Calculated properties

W(110) with a (2×1) array of threefold-coordinated O adatoms at a coverage of 0.5 ML, reaction Ru(EtCp)2 → Ru(EtCp)* + EtCp* (Ru(EtCp)2 = bis(ethylcyclopentadienyl)ruthenium), simulation cell cross-section 1.13 nm² by optB88-vdW//r2SCAN+rVV10 (remark: not checked against measurements) -> ΔE_rxn (separated reactants → adsorbed products, surface annealed) -1.71 eV
bare TiN(100) surface, reaction C4H7O* + H2O → butanal + OH* at a full inhibitor layer of butanal (bound by butanal → C4H7O* + ½ H2; 5.6 per nm²), simulation cell cross-section 1.78 nm² by optB88-vdW//r2SCAN+rVV10 (remark: r2SCAN+rVV10 missed its lab check on layers' densities and losses; other bonds change too) -> reaction energy from the separated reactants to the adsorbed products -1.24 eV, ΔE_rxn (separated reactants → separated products) 0.06 eV, desorption energy of the gaseous by-product 1.30 eV
amorphous HfO2 surface bearing 6.7 OH groups per nm², reaction C6H15Si* + H2O → C6H16OSi + H* at a full inhibitor layer of butyl(dimethylamino)dimethylsilane (bound by SiMe2(nBu)(NMe2) + H* → SiC6H15* + C2H7N; 2.5 per nm²), simulation cell cross-section 1.19 nm² by optB88-vdW//r2SCAN+rVV10 (remark: r2SCAN+rVV10 missed its lab check on layers' densities and losses; one patch of a glass that a learned potential made; other bonds change too) -> ΔE_rxn (separated reactants → separated products) 1.30 eV, desorption energy of the gaseous by-product 1.49 eV
amorphous SiO2 surface bearing 4.1 OH groups per nm², reaction O-[C10H23Si]* + HfCl4 → O-HfCl3* + [C10H23Si]Cl at a full inhibitor layer of (dimethylamino)dimethyl(octyl)silane (bound by SiMe2(nOct)(NMe2) + H* → SiC10H23* + C2H7N; 2.8 per nm²), less one molecule per cell,, simulation cell cross-section 1.45 nm² by HSE06-D3(BJ)//r2SCAN+rVV10 (remark: not checked against measurements; one patch of a glass that a learned potential made; the reference layer relaxed to a lower form; the slab has a lower form) -> reaction energy from the separated reactants to the adsorbed products -0.16 eV
amorphous Al2O3 surface bearing 7.2 OH groups per nm², reaction MoCl5 → MoCl4* + Cl* at a full inhibitor layer of benzoic acid (bound by PhCOOH + OH* → C7H5O2* + H2O; 4.5 per nm²), less one molecule per cell,, simulation cell cross-section 1.11 nm² by r2SCAN+rVV10 (remark: not checked against measurements; a product has no bond to the surface, and might desorb; a surface atom is drawn up, over an unknown barrier; one patch of a glass that a learned potential made; the slab has a lower form) -> reaction energy from the separated reactants to the adsorbed products -1.09 eV
Mo(110) with a (2×1) array of threefold-coordinated O adatoms at a coverage of 0.5 ML, reaction MoO2Cl2 → MoO2Cl* + Cl* at a full inhibitor layer of butanethiol (bound by BuSH → C4H9S* + ½ H2; 5.0 per nm²), simulation cell cross-section 1.82 nm² by optB88-vdW//r2SCAN+rVV10 (remark: not checked against measurements; the inhibitors move aside, over an unknown barrier) -> reaction energy from the separated reactants to the adsorbed products 0.10 eV
clean (111) surface of copper, reaction HfCp2Me2 → Hf(C5H5)2Me* + Me* (HfCp2Me2 = bis(cyclopentadienyl)dimethylhafnium) at a full inhibitor layer of 3-hexyne (bound by hexyne → C6H9* + ½ H2; 2.7 per nm²), simulation cell cross-section 1.48 nm² by optB88-vdW//r2SCAN+rVV10 (remark: not checked against measurements; a product has no bond to the surface, and might desorb; the inhibitors move aside, over an unknown barrier) -> reaction energy from the separated reactants to the adsorbed products 0.87 eV
disordered RuO2 layer on Ru(0001), with 3.8 OH per nm² (a model of ruthenium's native oxide), reaction [C4H9S]* + Ru(EtCp)2 → EtCp* + [C4H9S]Ru(EtCp) (Ru(EtCp)2 = bis(ethylcyclopentadienyl)ruthenium) at a full inhibitor layer of butanethiol (bound by BuSH + OH* → C4H9S* + H2O; 3.8 per nm²), 1.57 nm² cell by rev-vdW-DF2//r2SCAN+rVV10 (remark: not checked against measurements; its electronic state is in doubt; one patch of a glass that a learned potential made) -> ΔE_rxn (separated reactants → separated products) 3.30 eV